Computed values

Task: estimate the r²SCAN+rVV10 result for the (103) surface plane of Ni₂SmSb₂ (space group P4/nmm, no. 129) (no spin).
Answer: surface energy 1.11 J/m²

Q: What does r²SCAN give for the (100) surface plane of Ga₄AuNi (space group P4/mmm, no. 123) (no spin)?
A: The surface energy is 1.13 J/m².

Q: What does r²SCAN+rVV10 give for the (103) surface plane of ZnAg₂SiTe₄ (space group I4̄2m, no. 121)?
A: The surface energy is 0.47 J/m².

Task: estimate the r²SCAN+rVV10 result for the (0001) surface plane of RbScS₂O₈ (space group P3̄m1, no. 164) (remark: may be polar).
Answer: surface energy 1.08 J/m²

Q: What does r²SCAN+rVV10 give for the (111) surface plane of SnBeCu₂Te₄ (space group I4̄2m, no. 121)?
A: The surface energy is 0.52 J/m².

Task: estimate the r²SCAN+rVV10 result for the (110) surface of TiNiSb (space group F-43m).
Answer: surface energy 1.35 J/m²

Q: What does r²SCAN give for the (112̄0) surface plane of Co₄Fe₃Ge (space group R3̄m, no. 166)?
A: The surface energy is 2.34 J/m².

Task: estimate the r²SCAN result for the (130) surface plane of Fe₂TlCl₆ (space group C2/c, no. 15).
Answer: surface energy 0.08 J/m²